compound, space group, system, method, remark, result
NaMg4AlP4, C2/m, -, "r2SCAN with independent particles and HSE06's gap, where absorption reaches 1 per μm", "by direct transitions alone, 1.02 eV above the indirect gap", optical absorption edge taken at α = 1 μm⁻¹ 2.54 eV
NaInTe2, I4/mcm, -, "r2SCAN+rVV10 with independent particles and G0W0's gap, where absorption reaches 1 per μm", "by direct transitions alone, 1.00 eV above the indirect gap", optical absorption edge taken at α = 1 μm⁻¹ 2.69 eV
InSnF3, P21/c, -, "r2SCAN with independent particles and HSE06's gap, where absorption reaches 1 per μm", "by direct transitions alone, 0.27 eV above the indirect gap", optical absorption edge taken at α = 1 μm⁻¹ 2.85 eV
Sr3P4, Fdd2, -, "r2SCAN+rVV10 with independent particles and HSE06's gap, where absorption reaches 1 per μm", "by direct transitions alone, 0.26 eV above the indirect gap", optical absorption edge taken at α = 1 μm⁻¹ 1.75 eV
gamma′-GaSe, -, -, "r2SCAN+rVV10 with independent particles and HSE06's gap, where absorption reaches 1 per μm", -, optical absorption edge taken at α = 1 μm⁻¹ 1.95 eV
K2ZnGeS4, P42/nnm, -, "r2SCAN+rVV10 with independent particles and HSE06's gap, where absorption reaches 1 per μm", "by direct transitions alone, 0.58 eV above the indirect gap", optical absorption edge taken at α = 1 μm⁻¹ 3.09 eV
BaNb2WSe6, P-62m, -, "r2SCAN+rVV10 with independent particles and r2SCAN+rVV10's gap, where absorption reaches 1 per μm", "by direct transitions alone, 0.05 eV above the indirect gap", optical absorption edge taken at α = 1 μm⁻¹ 1.28 eV
KGa3, I-4m2, -, "r2SCAN with independent particles and r2SCAN's gap, where absorption reaches 1 per μm", "by direct transitions alone, 0.11 eV above the indirect gap", optical absorption edge taken at α = 1 μm⁻¹ 0.53 eV
CsAsF6, R-3, "gap: HSE06, wavelength: 150, thickness: 500", "r2SCAN with independent particles and HSE06's gap, where absorption reaches 1 per μm", "by direct transitions alone, 0.51 eV above the indirect gap", optical absorption edge taken at α = 1 μm⁻¹ 8.87 eV
Cs3Ag3As2, R-3m, -, "r2SCAN+rVV10 with independent particles and r2SCAN+rVV10's gap, where absorption reaches 1 per μm", "by direct transitions alone, 0.18 eV above the indirect gap", optical absorption edge taken at α = 1 μm⁻¹ 1.81 eV
K2Na2SrP2, R-3m, -, "r2SCAN+rVV10 with independent particles and HSE06's gap, where absorption reaches 1 per μm", "by direct transitions alone, 0.14 eV above the indirect gap", optical absorption edge taken at α = 1 μm⁻¹ 1.65 eV
In2(BF4)F, P-1, -, "r2SCAN with independent particles and HSE06's gap, where absorption reaches 1 per μm", "by direct transitions alone, 0.15 eV above the indirect gap", optical absorption edge taken at α = 1 μm⁻¹ 2.68 eV
Zr3O3N2, Cmcm, -, "r2SCAN with independent particles and HSE06's gap, where absorption reaches 1 per μm", "by direct transitions alone, 0.14 eV above the indirect gap", optical absorption edge taken at α = 1 μm⁻¹ 4.22 eV
CsGeBr2Cl, Cmcm, -, "r2SCAN+rVV10 with independent particles and HSE06's gap, where absorption reaches 1 per μm", "by direct transitions alone, 0.19 eV above the indirect gap", optical absorption edge taken at α = 1 μm⁻¹ 3.31 eV
In2ZrBr6, Fm-3m, -, "an independent-particle absorption spectrum (r2SCAN, shifted to HSE06's gap)", "by direct transitions alone, 0.33 eV above the indirect gap", optical absorption edge taken at α = 1 μm⁻¹ 3.79 eV
SnMoO4, P213, -, "r2SCAN with independent particles and HSE06's gap, where absorption reaches 1 per μm", -, optical absorption edge taken at α = 1 μm⁻¹ 3.97 eV
SrMg2MoN4, I-42m, -, "r2SCAN with independent particles and HSE06's gap, where absorption reaches 1 per μm", "by direct transitions alone, 0.05 eV above the indirect gap", optical absorption edge taken at α = 1 μm⁻¹ 3.45 eV
W2PSe4Cl3, R3, -, "r2SCAN+rVV10 with independent particles and HSE06's gap, where absorption reaches 1 per μm", -, optical absorption edge taken at α = 1 μm⁻¹ 2.04 eV
ZnInAsTe, Pmn21, -, "r2SCAN+rVV10 with independent particles and HSE06's gap, where absorption reaches 1 per μm", -, optical absorption edge taken at α = 1 μm⁻¹ 1.30 eV
LiBaAs, P-6m2, -, "r2SCAN+rVV10 with independent particles and HSE06's gap, where absorption reaches 1 per μm", -, optical absorption edge taken at α = 1 μm⁻¹ 1.24 eV
Sb2As2Se5I2, C2, "gap: HSE06, wavelength: 589, thickness: 500", "r2SCAN+rVV10 with independent particles and HSE06's gap, where absorption reaches 1 per μm", "by direct transitions alone, 0.22 eV above the indirect gap", optical absorption edge taken at α = 1 μm⁻¹ 1.87 eV
HfGeTe4, Pmn21, "gap: own, wavelength: 589, thickness: 500", "r2SCAN with independent particles and r2SCAN's gap, where absorption reaches 1 per μm", -, optical absorption edge taken at α = 1 μm⁻¹ 1.01 eV
Tl2PtCl6, Fm-3m, -, "r2SCAN+rVV10 with independent particles and r2SCAN+rVV10's gap, where absorption reaches 1 per μm", "by direct transitions alone, 0.95 eV above the indirect gap", optical absorption edge taken at α = 1 μm⁻¹ 2.62 eV
K2NiP2, Cmcm, -, "r2SCAN with independent particles and r2SCAN's gap, where absorption reaches 1 per μm", "by direct transitions alone, 0.33 eV above the indirect gap", optical absorption edge taken at α = 1 μm⁻¹ 1.06 eV
beta-SnF2, P212121, -, "r2SCAN with independent particles and HSE06's gap, where absorption reaches 1 per μm", "by direct transitions alone, 0.70 eV above the indirect gap", optical absorption edge taken at α = 1 μm⁻¹ 4.91 eV
Rb3NbS4, I-43m, -, "an independent-particle absorption spectrum (r2SCAN+D3, shifted to HSE06's gap)", -, optical absorption edge taken at α = 1 μm⁻¹ 3.22 eV; electronic contribution to the relative permittivity at the independent-particle level 4.13; polarization anisotropy of the absorption onset 0.00 eV; computed offset of the absorption edge above Eg 0.00 eV
CaLa2GeBr4, P-3m1, "gap: G0W0, wavelength: 1064, thickness: 500", "r2SCAN+rVV10 with independent particles and G0W0's gap, where absorption reaches 1 per μm", "by direct transitions alone, 0.11 eV above the indirect gap", optical absorption edge taken at α = 1 μm⁻¹ 0.90 eV
NaCuS, Cmcm, -, "r2SCAN+rVV10 with independent particles and HSE06's gap, where absorption reaches 1 per μm", "by direct transitions alone, 0.73 eV above the indirect gap", optical absorption edge taken at α = 1 μm⁻¹ 3.40 eV
monoclinic Cu2GeS3, Cc, -, "an independent-particle absorption spectrum (r2SCAN, shifted to HSE06's gap)", -, optical absorption edge taken at α = 1 μm⁻¹ 1.24 eV; electronic contribution to the relative permittivity at the independent-particle level 9.47; independent-particle birefringence Δn in the long-wavelength limit 0.116; long-wavelength refractive index (IPA) 3.08; polarization anisotropy of the absorption onset 0.12 eV; computed offset of the absorption edge above Eg 0.05 eV
LaOBr2, C2/m, -, "r2SCAN+rVV10 with independent particles and HSE06's gap, where absorption reaches 1 per μm", "by direct transitions alone, 0.14 eV above the indirect gap", optical absorption edge taken at α = 1 μm⁻¹ 3.29 eV
Sn4Br7Cl, Pm, -, "r2SCAN+rVV10 with independent particles and HSE06's gap, where absorption reaches 1 per μm", "by direct transitions alone, 0.13 eV above the indirect gap", optical absorption edge taken at α = 1 μm⁻¹ 3.53 eV
CaLa2GeCl4, R-3m, -, "r2SCAN+rVV10 with independent particles and G0W0's gap, where absorption reaches 1 per μm", "by direct transitions alone, 0.26 eV above the indirect gap", optical absorption edge taken at α = 1 μm⁻¹ 1.44 eV